{"formula": "a free-standing (010) film of 6 cation layers cut from monoclinic (P21/c) Hf0.5Zr0.5O2", "case": "Hf and Zr in alternate planes, at +3% biaxial strain, bare", "xc": "PBEsol on r2SCAN+rVV10 geometries", "remark": "not checked against measurements", "specific surface energy (mean of both faces, relative to the equally strained crystal) [J/m^2]": 1.7, "E − E_bulk(monoclinic P21/c, unstrained) [meV per cation]": 553.3, "energy of the corresponding bulk at the same strain with respect to unstrained monoclinic (P21/c) bulk [meV per cation]": 51.4, "magnitude of the vacuum potential step across the slab [eV]": 0.07}
{"formula": "near-interfacial O-site N in a heterostructure of amorphous Al2O3 on bixbyite-phase In2O3(001)", "case": "depth into In2O3 (bixbyite) from interface 1: 7.2 Å", "xc": "TASK", "remark": "one site in one model; includes a wider rearrangement of the stack; the same calculation in HSE06 missed its lab check", "+3/+2 transition level above the VBM of bixbyite In2O3 [eV]": 0.39}
{"formula": "interstitial C atom at the TiN(111)/C54-TiSi2(001) coincidence interface with Ti termination on the TiN side", "case": "most stable interstitial site, one solute atom per 1.38 nm², matched at 7:19 surface cells, rotated by 4.2°, TiN strained by -3.1% and -3.6%, with a the shortest axis and c the longest", "xc": "DFT-r2SCAN", "remark": "not checked against measurements; an idealized interface, with no sites tried inside the TiN; may not be fully relaxed; the host has moments that may be an artifact; the interface was relaxed in a higher electronic state", "solute segregation energy from a bulk interstitial position in TiSi2 (negative for binding) [eV]": -2.46}
{"formula": "α-cristobalite SiO2(101) slab with single (Q3) silanols at a coverage of 4.9 nm⁻²", "xc": "PBEsol ΔSCF on r2SCAN+rVV10 geometries", "remark": "its lab check passed, but had no case like this", "interior Si 2p3/2 BE (depth ≈ 4 Å, vs. E_vac, one-point calibration to experiment) [eV]": 108.40, "interior O 1s BE (depth ≈ 4 Å, vs. E_vac, one-point calibration to experiment) [eV]": 537.94}
{"formula": "clean RuAl(110) slab", "case": "Al atom (bonded to 3 C, and to 2 Ru and Al of the surface) of intact adsorbed AlMe3, at a coverage of 1.00/nm²", "xc": "PBEsol ΔSCF on r2SCAN+rVV10 geometries", "remark": "its lab check passed, but had no case like this; its calibration, in a metal, may not carry over", "Al 2p3/2 binding energy (referenced to the Fermi level, calibrated to one measured line) [eV]": 72.72}
{"formula": "amorphous HfO2 surface with OH at an areal density of 6.7 nm⁻²", "case": "surface O atom (bonded to O and 3 Hf; 4.6 Å below the adsorbate-free surface's top heavy atom; one of 2 alike) beside reacted ClF3 (split into ClF (with no bond to the surface) and 2 × F (on Hf)), at a coverage of 0.84/nm²", "xc": "r2SCAN+rVV10", "remark": "one small patch, and a learned potential made the glass; other products may be lower", "d(O–O) [Å]": 1.46, "shortest O-Hf bond distance [Å]": 2.26, "maximum O–Hf bond length [Å]": 2.48}
{"formula": "pair of (110)-oriented C11b WSi2 crystals joined through 7 atomic (111) planes of B1-structure TaN with N termination", "case": "layers given from bottom to top, coincidence supercell of 3:7:3 surface cells, strain ≤ 3.4%, close-packed directions rotated by 19° then 19° from one crystal to the next", "xc": "DFT-r2SCAN", "remark": "this method missed its lab check; an idealized interface; a layer is distorted or partly rebuilt; a lower structure may exist", "work of adhesion (between the lower WSi2 and the TaN) [J/m²]": 2.56, "work of adhesion between the TaN and the upper WSi2 [J/m^2]": 1.25}
{"formula": "cation-codoped polar orthorhombic HfO2 containing In (6.25% of cation sites) and Nb (6.25% of cation sites)", "case": "zero external stress, random alloy modelled by one Hf28In2Nb2O64 SQS", "xc": "DFT-HSE06", "remark": "not checked against measurements", "lattice parameter a [Å]": 5.250, "cell parameter b [Å]": 5.027, "lattice constant c [Å]": 5.062}
{"formula": "low-density amorphous InGaZnO4 (5.53 g/cm³)", "case": "O atom (of a hydroxyl; neighbours Ga at 1.88 Å (which has 4 O), Zn at 2.09 Å (4 O), Zn at 2.12 Å (5 O); H at 0.976 Å; 0.98 Å from the defect) at interstitial H (charge +1; as a hydroxyl; nearest metals Ga at 2.3 Å, Zn at 2.6 Å, Zn at 2.7 Å, Ga at 2.9 Å and In at 3.1 Å)", "xc": "HSE06 ΔSCF on r2SCAN geometries", "remark": "a learned potential made the glass; without the cell's charged background, about 0.2 eV higher per unit of positive charge", "ΔEB(O 1s) with respect to the pristine-film O average [eV]": 2.64}
{"formula": "the Si adatom on Si-terminated C40 TaSi2(10-11)", "case": "top atoms shifted to the lowest form found in the cut's own cell", "xc": "RPBE", "remark": "the same calculation in r2SCAN missed its lab check on pure metals' adatoms", "hopping barrier along [010] [eV]": 0.49, "sum of formation and migration energies for diffusion along [010], stoichiometric composition at 300 °C [eV]": 0.67, "migration barrier perpendicular to [010] [eV]": 0.58, "sum of formation and migration energies for diffusion across [010], stoichiometric composition at 300 °C [eV]": 0.76}
{"formula": "isolated system of one neutral helium atom and one neutral tellurium atom", "case": "lowest state identified, atoms colliding head-on, vs. initial relative kinetic energy", "xc": "scalar-relativistic PBE0", "remark": "not checked against measurements", "closest-approach distance at 1000 eV [Å]": 0.2872, "closest-approach distance at 3000 eV [Å]": 0.1641}
{"formula": "Pd3Pb2Se2", "sg": "R-3m", "case": "r2SCAN structure", "xc": "DFT-HSE06", "specific Sharvin conductance, (0001) plane [×10¹⁵ S/m²]": 0.150, "specific Sharvin conductance, (10-10) plane [×10¹⁵ S/m²]": 0.164, "specific Sharvin conductance, (11-20) plane [×10¹⁵ S/m²]": 0.163, "specific Sharvin conductance, (10-11) plane [×10¹⁵ S/m²]": 0.161}
{"formula": "amorphous Ga2O3", "case": "O atom (bonded to 3 Ga; 3.85 Å from the defect) at interstitial H (charge -1; as a hydroxyl; nearest metals Ga at 2.6 Å, Ga at 2.6 Å, Ga at 2.8 Å, Ga at 2.8 Å and Ga at 2.9 Å)", "xc": "LAK on r2SCAN geometries", "remark": "such values missed their lab check; a learned potential made the glass; metals trap two of the electrons, and in HSE06 such forms are almost never as stable as charge +1", "¹⁷O quadrupole coupling constant (C_Q) [MHz]": 5.73}
{"formula": "Tl", "sg": "Fm-3m", "case": "r2SCAN structure", "xc": "r2SCAN + spin-orbit coupling + Boltzmann transport with a constant relaxation time", "remark": "the same calculation in r2SCAN missed its lab check on Hall coefficients for a constant mean free path; the lattice has imaginary phonons at 295 K in one or more functionals", "weak-field ordinary Hall coefficient at 295 K [×10⁻¹⁰ m³/C]": -0.200}
{"formula": "Si0.5Ge0.5(100)-(2×1), with one H on each dimer atom, after replacing 4.9 H per nm² by F", "case": "1.23 nm² cell", "xc": "r2SCAN+rVV10", "remark": "a rebuilt layer, which a real surface needn't reach; one random arrangement of the alloy; this method missed its lab check on level shifts", "valence band edge of the slab, referenced to the vacuum level [eV]": -5.85, "E_LUMO − E_vac of the slab [eV]": -5.17}
{"formula": "LiNbO3", "sg": "R3c", "case": "LiNbO3-type structure, in tension along [10-11], other stresses relaxed", "xc": "DFT-r2SCAN", "remark": "the structure may change to another form before the highest stress; past the first instability in r2SCAN", "dilatation at 10% applied strain in tension [%]": 7.0, "dilatation at 11.2% applied strain in tension [%]": 8.3, "dilatation at 12.5% applied strain in tension [%]": 9.6, "dilatation at 15% applied strain in tension [%]": 11.9, "dilatation at 17.5% applied strain in tension [%]": 14.2, "dilatation at 20% applied strain in tension [%]": 16.3}